Calculated properties

Q: What does GGA-PBEsol give for VTaAg4P2O12 [Cm]?
A: The E_f is -1.76 eV per atom.

Task: estimate the rev-vdW-DF2 result for Sn4Ge4Se5Te3 [Pm].
Answer: E_f -0.27 eV per atom